First-principles data

Calculations on WTeS [No. 164] with r2SCAN+rVV10 yield a ΔEf of -0.41 eV/atom.
With r2SCAN+rVV10, we obtain for NdAgHg [P-6m2] a compression modulus of 71 GPa.
Calculations on Sc6GeSe5 [No. 12] with linear response in r2SCAN yield a λ of 0.37.
Calculations on NaAgGa2O4 [I-4] with TASK yield a computed Eg^dir − Eg (TASK) of 0.37 eV.
With r²SCAN, we obtain for monoclinic Sr2CaWO6 a largest eigenvalue of κ_lat (r2SCAN, phonon BTE, T = 300 K) of 2.91 W/(m K).
Calculations on a (331)-oriented pyrochlore Lu2V2O7 surface with r²SCAN yield a surface energy γ of 1.11 J/m2.
With PBEsol, from the optical spectrum, we obtain for NiGaSn [No. 216] (wavelength: 555, thickness: 200) an intraband plasma energy ħω_p of 7.20 eV.
Calculations on Nb5GeB2 [No. 140] with r²SCAN yield a net magnetic moment μ of 0.00 Bohr magnetons per atom.
Calculations on SrAlGe [P-6m2] with r²SCAN yield an RMS Fermi velocity vF,rms of 6.38 10⁵ m/s.
With HSE06, we obtain for Ca4Ge4O11 [No. 1] a computed direct gap Eg^dir of 3.23 eV and a computed fundamental gap including spin–orbit effects of 3.08 eV.
With Boltzmann equation in the hybrid HSE06, with Sr's mass set to 137.3, we obtain for SrCu2O2 [No. 141] (temperature: 300, mass of: Sr, mass: 137.3) a κC/(κP + κC) at T = 300 K (phonon BTE, HSE06, mass substitution on one element) of 16.70 %, a 4ph share of the total scattering rate of heat-carrying phonons at 300 K (HSE06 phonon BTE, mass substitution on one element) of 19.9 %, a median mean free path for heat conduction at 300 K from the phonon Boltzmann equation with HSE06 and a modified mass for one element of 10.0 nm, an a-axis lattice thermal conductivity at 300 K (BTE, HSE06, atomic mass of one element modified) of 1.90 W/(m K), a κL along b at 300 K (BTE, HSE06, one element's mass modified) of 1.90 W/(m K) and a HSE06 phonon thermal conductivity in the c direction at 300 K from the Boltzmann transport equation with the mass of one atomic species changed of 1.94 W/(m K).
Calculations on MgCd2Te3 [No. 9] with r2SCAN+rVV10 yield a ΔEf of -0.69 eV/atom.